[DFT (r2SCAN)] Sn2LuLaLi2 (space group P-3m1): crystallographic density D_x = 6.41 g cm⁻³, E_compound − E_competing phases = -10 meV/atom, E_coh = 3.73 eV per atom, density of states at the Fermi level = 0.19 per eV per atom
[DFT (PBE)] TlF (space group I2_13): calculated energy gap = 1.90 eV
[r²SCAN+U] CrLi2F4 (space group C2/m): crystallographic density D_x = 3.03 g cm⁻³
[DFT (r2SCAN)] Bi2Pt3Se2 (space group I2_13): crystallographic density D_x = 12.09 g cm⁻³, E_compound − E_competing phases = 22 meV/atom, E_coh = 4.15 eV per atom, density of states at the Fermi level = 0.22 per eV per atom
[DFT (r2SCAN)] In4CsS5 (space group C2/m): magnetization M = 0.00 μB per atom
[r²SCAN+U] CrAu2KF6 (space group P-31m): calculated E_g^dir = 1.12 eV
[r²SCAN+U] V3P2O7F2 (space group P-3m1): mean atomic volume = 13.4 Å3/atom
[hybrid DFT (HSE06)] AlGeTe (space group P-3m1): calculated E_g^dir = 1.54 eV
[r²SCAN+U] GaVMoF6 (space group R3m): calculated E_g^dir = 2.36 eV
[DFT (r2SCAN)] Cr3GaS6 (space group R3): magnetization M = 0.90 μB per atom
[r²SCAN+U] KSrTiOsO6 (space group P4/nmm): E_f = -2.51 eV per atom
[hybrid DFT (HSE06)] TlCl (space group P63/mmc): calculated energy gap = 2.81 eV [expt.: TlCl (CsCl structure, Pm-3m): band gap = 3.25 eV (4.2 K, indirect, X6+ to R6-)]
[r²SCAN+rVV10] ZnCsP (space group P4/nmm): magnetization M = 0.00 μB per atom
[DFT (r2SCAN)] ZnRh2Ta (space group Fm-3m): crystallographic density D_x = 12.87 g cm⁻³, E_coh = 5.68 eV per atom, density of states at the Fermi level = 0.67 per eV per atom
[DFT (r2SCAN)] BeBaSiO4 (space group P6_3): crystallographic density D_x = 4.35 g cm⁻³, E_compound − E_competing phases = -15 meV/atom, E_coh = 6.29 eV per atom
[DFT (r2SCAN)] IrLi6RbO6 (space group R-3m): E_f = -1.74 eV per atom